| crystal | system | functional | remark | pre-reaction complex (PRC) formation energy from the free gas molecule and the empty glass host [eV] |
|---|---|---|---|---|
| amorphous MgAl2O4 | reaction Al-O + H2O → Al-OH + H-O of one molecule with one Al-O bond, at one 1.83 Å bond picked for a low transition state, with the attacked Al bonded to 4 O, and the leaving O to 3 Al at angles of 112° and 131° to the bond | rev-vdW-DF2 on r²SCAN+rVV10 geometries | not checked against measurements; a learned potential made the glass; other bonds change too; the search is unsure in glasses with a metal; includes a lasting rearrangement of the glass | -0.14 |
| PSG with a cation fraction P/(P + Si) of 1/9 (model Si₃₂P₄O₇₄) | reaction P-O + NH3 → P-NH2 + H-O of one molecule with one P-O bond, for cleavage of one typical 1.55 Å bond between the P under attack (bound to 4 O) and the departing O (bound to 1 P and 1 Si, bond angle 147°) | r²SCAN on r²SCAN+rVV10 geometries | not checked against measurements; the glass is a bond-switching model | -0.12 |
| non-crystalline Si₂N₂O | reaction Si-N + NH3 → Si-NH2 + H-N of one molecule with one Si-N bond, for one representative 1.75 Å Si–N bond, attacked Si coordinated by 4 N, leaving N by 3 Si, at 90° and 151° to the breaking bond | r²SCAN+rVV10 | not checked against measurements; a learned potential made the glass; other bonds change too | 0.50 |
| SiN:H (amorphous, H content 20 at.%, model Si₄₄N₆₂H₂₆) | reaction Si-N + H2 → Si-H + H-N of one molecule with one Si-N bond, for one representative 1.71 Å Si–N bond, attacked Si coordinated by 4 N, leaving N by 3 Si, at 111° and 131° to the breaking bond | r²SCAN+rVV10 | not checked against measurements; the glass is a bond-switching model | 0.40 |
| amorphous ZrSiO4 | reaction Zr-O + H2O → Zr-OH + H-O of one molecule with one Zr-O bond, at one 2.09 Å bond picked for a low transition state, with the attacked Zr bonded to 5 O, and the leaving O to 3 Zr at angles of 98° and 149° to the bond | r²SCAN+rVV10 | not checked against measurements; a learned potential made the glass; other bonds change too; the search is unsure in glasses with a metal | -1.40 |
| amorphous SiBCN network in which 8% of the atoms are hydrogen (simulation cell Si₂₈B₂₄N₅₄C₈H₁₀) | reaction B-C + H2 → B-H + H-C of one molecule with one B-C bond, local geometry of one 1.72 Å bond selected for an energetically low transition state: target B linked to 1 N and 2 C, outgoing C to 4 B with back bonds at 87°, 109° and 119° to the reacting bond | r²SCAN on r²SCAN+rVV10 geometries | not checked against measurements; the glass is a bond-switching model; this glass's gap and easiest reactions may be those of defects | -0.06 |
| borophosphosilicate glass (Si₂₈B₆P₄O₇₅, B:P:Si = 3:2:14) | reaction P=O + NH3 → P(NH2)-OH of one molecule with one P=O bond, at one 1.45 Å bond picked for a low transition state, with the attacked P bonded to O at 1.45, O at 1.56, O at 1.57 and O at 1.58 Å, and the double bond's O to P at 1.45 Å, the 2nd of 2 such | PBE0-D3(BJ) on r²SCAN+rVV10 geometries | not checked against measurements; the glass is a bond-switching model | -0.41 |
| hydrogenated amorphous silicon carbonitride (SiCN:H) with 39% H (modelled as Si36N22C28H54) | reaction Si-H + NH3 → Si-NH2 + H2 of one molecule with one Si-H bond, at one 1.49 Å bond picked for a low transition state, with the attacked Si bonded to 1 H, 1 N and 2 C, and the leaving H to 1 Si | PBE0-D3(BJ) on r²SCAN+rVV10 geometries | not checked against measurements; the glass is a bond-switching model | -0.60 |